Computed values

## short-circuited TiN(111)/Hf0.5Zr0.5O2(001)/TiN(111) capacitor with a polar Pca2_1 film and Ti-terminated electrodes, 8 cation planes thick, ordered alloy, rock-salt TiN strained to fit the film, abrupt single-domain model, polarization counted from cubic fluorite, with Nb in place of all the outermost cations and 1/2 O added for each outermost cation at its top interface
RPBE on r2SCAN+rVV10 geometries results
remark: not checked against measurements
up-minus-down polarization difference in n-type SBH, averaged over both electrodes: 0.15 eV
ΔE (P_up state minus P_down state): -0.42 J/m^2